Computed values

According to r²SCAN50, MgHg2BeZn2S6 in Cm (remark: doubtful: it includes the strain energy of another functional's geometry) has a mixing enthalpy with respect to Cm MgHg2Zn3S6 and Cm MgHg2Be3S6 of 13.10 meV atom⁻¹.